Computed values

* interstitial Cu at the Σ5 (210)[001] symmetric tilt grain boundary in diamond-cubic Si, charge number 0, interfacial solute concentration of one atom per 0.99 nm^2: r²SCAN (remark: not checked against measurements) segregation energy from an interstitial site in bulk Si (negative if bound) (most stable site) -0.43 eV